Task: estimate the r2SCANh result for Ga3AlAg4Se8 (P1, no. 1) (remark: doubtful: it includes the strain energy of another functional's geometry).
Answer: energy of mixing ΔE_mix (reference states: AgAlSe2 and AgGaSe2, both in space group Pna21) 0.530 meV per atom